the reaction Al(N(CH3)2)(acac)* → Al(acac)* + N(CH3)2* on Al/Ru-terminated RuAl(110), acac: acetylacetonate; harmonic transition-state theory on optB88-vdW//rev-vdW-DF2 (remark: the same calculation in rev-vdW-DF2 missed its lab check on barriers); base-10 logarithm of the forward reaction rate constant in s⁻¹ at 200 °C 3.0; base-10 logarithm of the forward reaction rate constant in s⁻¹ at 300 °C 4.6; base-10 logarithm of the forward reaction rate constant in s⁻¹ at 400 °C 5.7; log10 of the site-normalized backward rate constant in s⁻¹ at unit coverages, 300 °C 9.6
interstitial O near the a-Al2O3/a-SiO2 interface, 0.1 Å deep in the a-SiO2 layer measured from interface 2, with bonds to 1 Al and 1 O when charged +1, and to 3 Al when charged -2; HISS (remark: one site in one model; not converged with the cell's size; the same calculation in HSE06 missed its lab check); defect level (+1/0) above E_V of a-Al2O3 2.03 eV
diffusion of the interstitial H along the coincidence interface of Si-terminated NiSi2(111) with N-terminated TiN(111), 7:12 heterointerface supercell, azimuthal angle 10.9°, misfit strain of -2.8% and -2.8% accommodated in TiN; r2SCAN (remark: this method missed its lab check; an idealized interface); defect segregation energy with respect to bulk NiSi2 (negative = bound) -1.77 eV
Ca/Si co-doped zinc-blende Al0.75Sc0.25N (2.08% Ca and 2.08% Si, as fractions of cation sites), unstressed, disorder represented by a single Al34Sc12SiCaN48 quasirandom cell; r2SCAN+rVV10 (remark: not checked against measurements); energy difference from the wurtzite phase, E − E_wurtzite 108.9 meV per formula unit
grain-boundary diffusion of Si along the Σ11 (113)[1-10] symmetric tilt boundary of fcc Al; RPBE (remark: the same calculation in r2SCAN missed its lab check); activation energy Q for diffusion parallel to [1-10], incl. any defect formation 0.84 eV; activation energy Q for diffusion parallel to [33-2], incl. any defect formation 1.12 eV; minimum activation energy over directions, referenced to bulk diffusion -0.27 eV; activation energy in the easiest direction minus the bulk value, plus the segregation energy -0.38 eV
(10-10)-oriented AlN whose outermost Al atoms each carry one OH and whose outermost N atoms each carry one H, surface O atom (bonded to 2 H and Al; donating 2 H bonds to O; level with the adsorbate-free surface's top heavy atom) beside reacted WF6 (turned into F6OW (with O from the slab, on Al)), surface coverage 1.08 nm⁻²; PBEsol ΔSCF on r2SCAN+rVV10 geometries (remark: its lab check passed, but had no case like this; the surface is metastable, as it has a lower form; other products may be lower); O 1s binding energy (referenced to the vacuum level of the adsorbate-free surface, calibrated to one measured line) 538.76 eV
4H-SiC in P6_3mc, #186, Si_C–Al_Si pair, 4H polytype, charge 0, spin 1/2, on the quasi-cubic site of C and the quasi-cubic site of Si, about C3v symmetry, nucleus: Si with 4 C at 1.87 to 1.92 Å, 4.73 Å from the atom with the most spin, mean of 3 alike; DD-PBE0 on HSE06 geometries (remark: the isotropic part lacks core polarization); isotropic HFCC of ²⁹Si -10.9 MHz; ²⁹Si anisotropic hyperfine parameter b (with A∥ = a + 2b) -2.51 MHz
the gas-phase dissociation Hf(OMe)4(PMe3)⁺ → Hf(OMe)3(PMe3)⁺ + OCH3; ωB97M-V//ωB97X-D3(BJ) (remark: not checked against measurements); 0 K dissociation energy 1.52 eV
Ga dangling bond with three N back-bonds plus an added S atom near the interface between Si3N4 and the polar faces of GaN, 0.6 Å into the GaN from its (0001) gallium-face interface with Si3N4 (interface 1); HSE06 (remark: one site in one model; the site was built around H, so may be tight; a lower structure may be missing; the passivant also bonds to other atoms; its rebonding leaves an atom further out short of a bond; not checked against measurements); passivation reaction energy (negative if exothermic) exchanging atoms with orthorhombic S8 (Fermi level at mid-gap of GaN) 0.72 eV; passivation reaction energy (negative if exothermic) from H2S, releasing H2 (Fermi level at mid-gap of GaN) 1.14 eV
HfO2 in Pca21, F on O's site next to Sr on Hf's site, charge 0, spin 1/2, on the O site with 3 Hf at a mean 2.10 Å, about C1 symmetry, nucleus: Hf with 7 O at 2.02 to 2.27 Å, 2.08 Å from the atom with the most spin; DD-PBE0 on HSE06 geometries (remark: this charge is never the stable one; the electron may be partly the host's own; the isotropic part lacks core polarization); ¹⁷⁷Hf isotropic hyperfine parameter a_iso -24.8 MHz; axial part (A∥ − A_iso)/2 of the ¹⁷⁷Hf hyperfine tensor -0.77 MHz
a-InGaZnO4 surface at a coverage of 6.9 OH/nm², gain peak (mostly the O-H stretch of hydrogen-bonded OH bonded to Ga and In) in the infrared difference spectrum (after less before, reacting groups only, field normal to the surface, 20 cm-1 line width) of the step O-H* + O-AlCl2* → (O)2AlCl* + HCl (earlier: AlCl3 monomer binds at O-H and loses Cl as HCl), supercell cross-section 1.2 nm²; r2SCAN+rVV10 (remark: not checked against measurements; one small patch, and a learned potential made the glass; other bonds also changed, which the equation doesn't show; the product may have lower forms); increase in infrared intensity per cell (equivalent single line of the same height) 39 km/mol
ZrSi2 in Cmcm, #63, antisite mixing between the sublattices, long-range order parameter S = 0.49, with 1 fully ordered and 0 fully disordered; PBEsol (remark: the lattice partly rebuilt itself on relaxing; a cell changed shape, which a film might not allow; not fully relaxed); closest Zr···Zr contact 2.88 Å; minimum Zr–Si nearest-neighbor distance 2.54 Å; closest Si···Si contact 2.28 Å
the reaction Ru(C2H5)Cp(CO)2* → Ru(CH3CH)Cp(CO)2* + H* on Ru(10-15) precovered with 8.9 O per nm², 1.69 nm² cell; RPBE//rev-vdW-DF2 (remark: the layer rearranges into a higher form than its reference, and a lower one may exist; the layer has a lower arrangement that the search missed; the search may have missed a lower arrangement of the layer); activation energy from the adsorbed reactant 1.06 eV
Si-N cleavage reaction in silicon nitride wet etching by aqueous H2F3⁻ (model cluster Si(NHSiH3)F2-NHSiH3), associative pathway, 3 additional explicit waters, etchant concentration 1 mol/L; r2SCAN-D4/SMD//B3LYP-D4 (remark: this method missed its lab check; no saddle was found, so a constrained structure stands in for it); relative free energy ΔG of the Si–N bond-breaking transition state TS5 at 25 °C (separated reactants taken as zero) -36.5 kJ mol⁻¹
adsorbate-free Ag(111) surface, ordered monolayer of the amine C10H6F17N (R-NH2 → RNH2*, R = 1H,1H,2H,2H-perfluorodecyl), 1-molecule cell, 3.47 molecules/nm²; r2SCAN+rVV10 on rev-vdW-DF2 geometries (remark: not checked against measurements); grafting energy per molecule from the vapour onto the ungrafted surface (favourable when negative) -1.48 eV; bare-substrate work function 4.51 eV
ZrHfO4 in Pc, #7, Ti_Hf–F_O pair, polar orthorhombic phase, Hf and Zr in alternate (001) planes, charge -1, spin 1, on the O site with 2 Hf and 1 Zr at a mean 2.11 Å, about C1 symmetry, nucleus: Ti with 6 O at 2.16 to 2.40 Å and 1 F at 2.19 Å, part of the defect and with the most spin; r2SCAN on HSE06 geometries (remark: not checked against measurements); e²qQ/h of ⁴⁷Ti -22.7 MHz
bare RuO2(110), etch step *OH + *OH → *O + H2O(g) (H2O forming from OH and a neighbouring OH; once the site has reacted with 2 HCl), 1.18 nm² cell; r2SCAN+rVV10 (remark: not checked against measurements; a better way to the gas may need less; r2SCAN+rVV10's magnetism here may be an artefact); E_des of the gaseous product 2.15 eV
short-circuited TiN(111)/Pca2_1-Hf0.5Zr0.5O2(001)/TiN(111) heterostructure with each electrode terminated by its Ti plane, 8 cation planes thick, ordered alloy, rock-salt TiN strained to fit the film, abrupt single-domain model, polarization counted from cubic fluorite, polarized from bottom to top, with one O vacancy in the outermost layer at the bottom interface, one per 79 Å², neutral cell; r2SCAN+rVV10 (remark: not checked against measurements; the film became distorted at an interface); minimum vacancy–zirconium separation after structural relaxation 2.45 Å; minimum vacancy–hafnium separation after structural relaxation 2.32 Å
addition channel of the gas-phase WOF4 + HBr reaction leading to W(OH)BrF4; transition-state theory with Eckart tunneling on CCSD(T)//ωB97X-D3(BJ) (remark: not checked against measurements; may be far slower at low pressure; its basis overbinds saddles with such heavy atoms, so the barrier is probably too low); log₁₀[k_∞(100 °C)/(cm³ molec⁻¹ s⁻¹)] -26.0; log₁₀[k_∞(200 °C)/(cm³ molec⁻¹ s⁻¹)] -23.3; log₁₀[k_∞(300 °C)/(cm³ molec⁻¹ s⁻¹)] -21.5; log₁₀[k_∞(400 °C)/(cm³ molec⁻¹ s⁻¹)] -20.2
adsorbate-free Ir(111), recoil ejection of Ir from the surface, outermost iridium atom, bonded to 9 Ir neighbors in the surface, launched outward along the normal with 9.783 eV, 0.76 nm² surface cell at 0 K, one trajectory; r2SCAN molecular dynamics; displacement of Ir along the outward surface normal after 16.89 fs 0.52 Å; displacement of Ir along the outward surface normal after 35.63 fs 1.06 Å; displacement of Ir along the outward surface normal after 52.81 fs 1.50 Å; displacement of Ir along the outward surface normal after 76.56 fs 2.03 Å; displacement of Ir along the outward surface normal after 106.38 fs 2.56 Å; displacement of Ir along the outward surface normal after 142.19 fs 3.04 Å
2×1-reconstructed (100) face of silicon with one hydrogen atom chemisorbed on every dimer atom, band of the antisymmetric C-H stretch of CH3 bonded to C (the higher in wavenumber of 2 such; 4 modes per cell) at the reacting site after the step Si-H* + Ir(acac)3 → Si-Ir(acac)2* + Hacac, supercell cross-section 1.2 nm²; r2SCAN+rVV10 (remark: the product may have lower forms); intensity-weighted average harmonic wavenumber 3135 1/cm; anharmonic frequency (Morse estimate) 3007 1/cm; harmonic freq. (deuterated, H → D) 2323 1/cm
BiSbTe3 in P2/m, #10, point defect Mn_i, alloy with ordered site occupancies; r2SCAN+rVV10; Bader charge of the Mn atom in charge state +2 0.99 e
a-InGaO (In:Ga = 1:5), Ga atom (with a share of the trapped electrons; neighbours O at 1.88, 1.91 and 1.93 Å; nearest metal In at 2.63 Å; 2.63 Å from the defect) at interstitial H (charge -1; as a hydroxyl; nearest metals Ga at 2.5 Å, Ga at 2.5 Å, Ga at 2.6 Å, Ga at 2.6 Å and Ga at 2.9 Å); LAK ΔSCF on r2SCAN geometries (remark: not checked against measurements; a learned potential made the glass; metals trap two of the electrons, and in HSE06 such forms are almost never as stable as charge +1; includes a lasting rearrangement of the glass; without the cell's charged background, about 0.2 eV higher per unit of positive charge); Ga 2p chemical shift in binding energy, referenced to the average of all Ga sites in the defect-free film -0.45 eV
first intermediate in the aqueous cleavage of the Al-N bond of Al(OH)2(H2O)-NHAl(OH)2(H2O) (a cluster model of AlN) by two HF, 3 further explicit waters, etchant at 1 mol/L, its parts already together, a path on which the metal first binds the new group; at this point: with the bond whole and a new group other than water on the metal; B3LYP-D4/C-PCM; bond angle between the newly attached and departing groups 94 degrees
a-InGaO (In:Ga = 2:1), Ga atom (bonded to 4 O; 3.19 Å from the defect) at an O vacancy holding one H (charge +1; as H on metal; the missing O was bonded to 1 In and 2 Ga; nearest metals In at 1.6 Å, Ga at 1.9 Å, Ga at 3.2 Å, In at 3.2 Å and Ga at 3.3 Å); HSE06 on r2SCAN geometries (remark: such values missed their lab check; a learned potential made the glass; includes a lasting rearrangement of the glass); ⁷¹Ga C_Q -21.6 MHz
gas-phase dissociation Hf(NHMe)(NMe2)3 → Hf(NMe2)3 + NHMe; ωB97M-V//ωB97X-D3(BJ) (remark: not checked against measurements); bond strength (BDE, 0 K) 4.36 eV
Ta in Im-3m, randomly placed Zn atoms on Ta sites, 6.0 per 100 lattice sites; LDA on PBEsol geometries; N(E_F) 1.1 states/(eV atom)
α-Al2O3 in R-3c, #167, point defect Re_Al, charge +2, spin 1, about C1 symmetry, nucleus: O with 1 Re at 1.88 Å and 3 Al at 1.89 to 2.12 Å, 1.88 Å from the atom with the most spin; HSE06; principal component of A(¹⁷O) with the smallest absolute value 4.80 MHz; intermediate-magnitude principal value of the ¹⁷O hyperfine tensor 6.06 MHz; largest-magnitude principal value of the ¹⁷O hyperfine tensor -12.9 MHz; core-polarization contribution to the ¹⁷O isotropic hyperfine coupling constant 3.44 MHz
Au(111) + 4.6 Cl/nm² (adsorbed on the bare surface), removal of one surface atom as Au(g), 0.87 nm^2 surface supercell; rev-vdW-DF2//r2SCAN+rVV10 (remark: not checked against measurements; an upper bound); energy required for removal at the least strongly held site found, any ligands being taken from the surface 3.43 eV
short-circuited IrO2(100)/Pca2_1-Hf0.5Zr0.5O2(001)/IrO2(100) heterostructure with each electrode terminated by its O plane, 8 cation planes thick, ordered alloy, rutile IrO2 strained to fit the film, abrupt single-domain model, polarization counted from cubic fluorite, with 1/2 O removed and 1/2 F added for each outermost cation at its top interface, polarized toward the top interface; HSE06 band edges on the r2SCAN+rVV10 line-up (remark: this method missed its lab check; an electrode reconstructed; the film became distorted at an interface); Φ_n (P pointing away from the interface) 4.10 eV; electron Schottky barrier height with polarization pointing toward the interface 2.34 eV; φ_Bp at the interface where P points from the electrode into the film 1.66 eV; hole SBH at the interface on the head side of the polarization vector 3.42 eV
V on Ta's site in amorphous Ta50C25N25, mean over sites; r2SCAN (remark: not checked against measurements; a learned potential made the glass); formation energy of the substitutional atom, bulk V and Ta references 0.08 eV
hexagonal BN, point defect Si_B, at the measured lattice, charge 0, spin 1/2, about C3v symmetry, nucleus: B with 3 N at 1.43 to 1.46 Å, 2.63 Å from the atom with the most spin, mean of 6 alike; PBEsol on HSE06 geometries; ¹¹B Fermi contact term A_iso -1.32 MHz; ¹¹B anisotropic hyperfine constant b (A∥ = a + 2b) -0.75 MHz; ¹¹B quadrupolar coupling constant C_Q 3.40 MHz; net unpaired spin inside the atomic Voronoi polyhedron 0.010 electrons